Computed values

crystal, case, theory, remark, result
bare Si0.5Ge0.5(100) in the p(2×2) buckled-dimer reconstruction, "etch step NF3(g) → F (on 1 Si) + NF2 (on 1 Ge) (NF3 breaking its N-F bond), lateral cell size: 1.22 nm²", r2SCAN+rVV10, one random arrangement of the alloy, ZPE(TS) − ZPE(adsorbed reactant) -0.03 eV; ZPE correction to the transition-state energy relative to the separated reactants -0.01 eV; ZPE correction to E_ads (before reaction) 0.02 eV; zero-point energy correction to the reaction energy relative to the separated reactants 0.01 eV
diamond (110) face with all other surface sites capped by H atoms, "reaction PH3(g) → PH2* + H* (dissociative adsorption) at two bonded surface atoms (bare C and bare C), 1.07 nm² simulation cell", r2SCAN+rVV10, -, "zero-point correction to Ea from the adsorbed state -0.08 eV; zero-point energy correction to the transition-state energy relative to the separated reactants -0.05 eV; ΔZPE_ads before reaction 0.02 eV; ZPE correction to the reaction energy, separated reactants → product 0.26 eV"
clean GaP(110), "etch step (*P)2(*PH)GaF → the surface without it + GaF(g) (GaF leaving; once the site has reacted with 1 HF), in-plane supercell area: 1.25 nm2", r2SCAN+rVV10, a structure isn't fully relaxed; it's only for a move to another site; its electronic state is in doubt; the saddle may be that of another motion, change in zero-point energy from initial state to transition state -0.07 eV
"AlN(10-10) passivated with NH2 on Al and H on N, one on each top-layer atom", "reaction N-H* + N-Ga(NH2)2* → (N)2Ga(NH2)* + NH3 (condensation; following N-H* + GaMe3 → N-GaMe2* + CH4 and then N-GaMe2* + NH3 → N-GaMe(NH2)* + CH4 and then N-GaMe(NH2)* + NH3 → N-Ga(NH2)2* + CH4; the grafted Ga is bonded to one N and one NH2 of the surface), 0.93 nm² simulation cell", r2SCAN+rVV10, -, "change in activation barrier due to zero-point energy -0.11 eV; change in the reaction energy on including ZPE, with the products fully separated -0.12 eV"
bare Co(0001), "reaction Ni(CO)4 → Ni(CO)3* + CO* (dissociative adsorption), 0.84 nm² cell", r2SCAN+rVV10, -, "zero-point correction to Ea from the adsorbed state 0.00 eV; zero-point energy correction to the transition-state energy relative to the separated reactants -0.05 eV; ΔZPE_ads before reaction -0.04 eV; ZPE correction to the reaction energy, separated reactants → product -0.03 eV"
"otherwise clean GaN(10-10), with one Al atom in the nearest like top site that isn't bonded to the site", "reaction NH3(g) + CH3* → NH2* + CH4(g) (exchange with a surface group; the molecule's H atom bonds to the surface group's C atom, and the rest of the molecule stays on the surface) at a surface Ga atom, a neighbouring N bears H, 1.32 nm² cell", r2SCAN+rVV10, -, zero-point correction to Ea from the adsorbed state -0.16 eV; zero-point energy correction to the transition-state energy relative to the separated reactants -0.02 eV; ΔZPE_ads before reaction 0.13 eV; difference in zero-point energy between the separated products and the separated reactants (products minus reactants) 0.04 eV
"fluorinated α-Al2O3(0001), with 15.3 F per nm²", "ligand transfer F* + SnCl4 → Cl* + SnFCl3, which hands Cl to a top Al atom (originally bonded to 3 O and 3 F), 1.37 nm² cell", r2SCAN+rVV10, -, "zero-point vibrational energy correction to the barrier from the adsorbed state -0.01 eV; zero-point energy correction to the transition-state energy, relative to the separated reactants 0.00 eV; zero-point energy correction to the pre-reaction adsorption energy 0.01 eV"
β-Si3N4(0001) with surface group densities of 6.0 nm⁻² for NH2 and 6.0 nm⁻² for NH, "etch step (*N)2(*NH)Si(OH) + H2O(g) + NH3(g) → (*N)2Si(OH)2···*NH2 + NH3(g) (H2O adding across the Si-N back bond (to *NH), with NH3 as the proton's relay), lateral cell size: 1.50 nm²", r2SCAN+rVV10, the saddle covers only a later part of the step, ZPE(TS) − ZPE(adsorbed reactant) -0.02 eV; ZPE correction to the transition-state energy relative to the separated reactants 0.14 eV
"Ge(111), with one H on each top Ge atom", "etch step I2(g) → I (on its neighbour I) + I (on the site's own Ge), with the surface's Ge-I parted (the first reaction of I2 near the Ge-Ge back bond of (*Ge)GeI3; once the site has reacted with 2 HI), 1.25 nm² cell", r2SCAN+rVV10, -, "zero-point vibrational energy correction to the barrier from the adsorbed state -0.02 eV; zero-point energy correction to the transition-state energy, relative to the separated reactants -0.02 eV; zero-point energy correction to the pre-reaction adsorption energy 0 eV; ZPE correction to the reaction energy (separated reactants → product) 0.00 eV"
α-cristobalite SiO2(101) surface with 4.9 single silanol groups/nm², "reaction Ga-O-H* + GaMe3 → Ga-O-GaMe2* + CH4 (next cycle's ligand exchange; following O-H* + GaMe3 → O-GaMe2* + CH4 and then O-GaMe2* + H2O → O-GaMe(OH)* + CH4 and then O-GaMe(OH)* + H2O → O-Ga(OH)2* + CH4; the grafted Ga is bonded to one O and one OH of the surface), computational cell spanning 1.63 nm^2", r2SCAN+rVV10, the starting surface has a lower form, ΔE_ZPE for the forward barrier from the adsorbed state -0.11 eV; zero-point energy correction to the transition-state energy relative to the separated reactants -0.06 eV; ZPE correction to E_ads (before reaction) 0.05 eV; ΔZPVE from isolated reactants to isolated products 0.04 eV
hydroxylated monoclinic HfO2(001) surface bearing 7.6 bridging OH per nm², "reaction O-AlEt2* + H2O → O-AlEt(OH)* + C2H6 (co-reactant's ligand exchange; following O-H* + AlEt3 → O-AlEt2* + C2H6; the grafted Al is bonded to two O of the surface), computational cell spanning 1.06 nm^2", r2SCAN+rVV10, -, ΔE_ZPE for the forward barrier from the adsorbed state -0.07 eV; zero-point energy correction to the transition-state energy relative to the separated reactants 0.03 eV; ZPE correction to E_ads (before reaction) 0.10 eV; ΔZPVE from isolated reactants to isolated products 0.11 eV
"Ir(111) surface, no adsorbates or surface termination groups", "reaction O2 → O* + O* (dissociative adsorption), 1.02 nm² simulation cell", r2SCAN+rVV10, -, "zero-point correction to Ea from the adsorbed state -0.04 eV; zero-point energy correction to the transition-state energy relative to the separated reactants 0.01 eV; ΔZPE_ads before reaction 0.05 eV; ZPE correction to the reaction energy, separated reactants → product 0.03 eV"
"hydroxylated wurtzite-phase ZnO(0001) surface, with 5.6 bridging OH per nm²", "reaction O-H* + BCl3 → O-BCl2* + HCl (first ligand exchange), computational cell spanning 1.08 nm^2", r2SCAN+rVV10, other bonds change too; the polar slab has an unscreened field; the saddle may be that of another motion, zero-point correction to the activation barrier (from an intermediate) -0.15 eV; zero-point energy correction to the transition-state energy relative to the separated reactants -0.06 eV
pristine bixbyite Y2O3(111), "etch step *OH + *OH → *O + H2O(g) (H2O forming from OH and a neighbouring OH; once the site has reacted with 2 HBr), lateral cell size: 1.94 nm²", r2SCAN+rVV10, the initial surface may have a lower form; the saddle may be that of another motion, zero point correction to the reaction barrier 0.01 eV
"stepped 4H-SiC(0001) surface with bilayer steps, H-terminated except at the reaction site", "reaction CH3* + H* → CH2* + H2(g) (elimination from an adsorbed fragment; the group's H leaves with the other site's H) at two neighbouring atoms of a step's edge (C-CH3 and C-H), 2.62 nm² simulation cell", r2SCAN+rVV10, the saddle may be that of another motion, change in activation barrier due to zero-point energy -0.32 eV
bare NiO(100), "etch step CCl4(g) → CCl3 (on 2 Ni) + Cl (on 1 Ni), where the CCl3 is held only through its Cl, with no bond from its C to the surface (CCl4 breaking its C-Cl bond), 1.38 nm² cell", r2SCAN+rVV10, no Hubbard U, "zero-point vibrational energy correction to the barrier from the adsorbed state -0.04 eV; zero-point energy correction to the transition-state energy, relative to the separated reactants -0.02 eV; zero-point energy correction to the pre-reaction adsorption energy 0.02 eV; ZPE correction to the reaction energy (separated reactants → product) 0.00 eV"